{"formula": "gaseous PH2(OSiMe3)", "case": "name: (trimethylsiloxy)phosphine", "xc": "ωB97X-D3(BJ)", "zero point energy (ZPE) [eV]": 3.654}
{"formula": "gaseous VO(OiPr)3⁻", "case": "doublet, anion of: triisopropoxooxovanadium", "xc": "ωB97X-D3(BJ)", "zero point energy (ZPE) [eV]": 8.105}
{"formula": "gaseous RuCpCl(CO)2⁻", "case": "doublet, anion of: dicarbonylchloro(cyclopentadienyl)ruthenium", "xc": "ωB97X-D3(BJ)", "zero point energy (ZPE) [eV]": 2.760}
{"formula": "gaseous CaMe⁺", "case": "singlet, cation of: methylcalcium", "xc": "ωB97X-D3(BJ)", "zero point energy (ZPE) [eV]": 0.918, "lowest vibrational frequency in the harmonic approximation [cm^-1]": 480, "highest harmonic vibrational frequency [cm^-1]": 3092}
{"formula": "gaseous TeCl2", "case": "name: tellurium dichloride", "xc": "ωB97X-D3(BJ)", "zero point energy (ZPE) [eV]": 0.058}
{"formula": "gaseous RuMe⁺", "case": "quintet, cation of: methylruthenium", "xc": "ωB97X-D3(BJ)", "remark": "a ground state's spin is unsure", "zero point energy (ZPE) [eV]": 0.928, "lowest vibrational frequency in the harmonic approximation [cm^-1]": 529, "highest harmonic vibrational frequency [cm^-1]": 3152}
{"formula": "gaseous OsH⁺", "case": "quintet, cation of: osmium monohydride", "xc": "ωB97X-D3(BJ)", "zero point energy (ZPE) [eV]": 0.140, "harmonic vibrational wavenumber [cm^-1]": 2259}
{"formula": "gaseous SnF4(OH2)", "case": "name: aquatetrafluorotin", "xc": "ωB97X-D3(BJ)", "zero point energy (ZPE) [eV]": 0.918, "lowest vibrational frequency in the harmonic approximation [cm^-1]": 93, "highest harmonic vibrational frequency [cm^-1]": 3884}
{"formula": "gaseous CH2C≡CH⁻", "case": "singlet, anion of: propargyl radical", "xc": "ωB97X-D3(BJ)", "zero point energy (ZPE) [eV]": 1.113, "lowest vibrational frequency in the harmonic approximation [cm^-1]": 386, "highest harmonic vibrational frequency [cm^-1]": 3181}
{"formula": "gaseous MoHF5⁻", "case": "doublet, anion of: pentafluorohydridomolybdenum", "xc": "ωB97X-D3(BJ)", "zero point energy (ZPE) [eV]": 0.480, "lowest vibrational frequency in the harmonic approximation [cm^-1]": 114, "highest harmonic vibrational frequency [cm^-1]": 1931}
{"formula": "gaseous Mg(OEt)2⁺", "case": "doublet, cation of: diethoxomagnesium", "xc": "ωB97X-D3(BJ)", "zero point energy (ZPE) [eV]": 3.723}
{"formula": "gaseous P2H4⁺", "case": "doublet, cation of: diphosphane", "xc": "ωB97X-D3(BJ)", "zero point energy (ZPE) [eV]": 0.964, "lowest vibrational frequency in the harmonic approximation [cm^-1]": 284, "highest harmonic vibrational frequency [cm^-1]": 2529}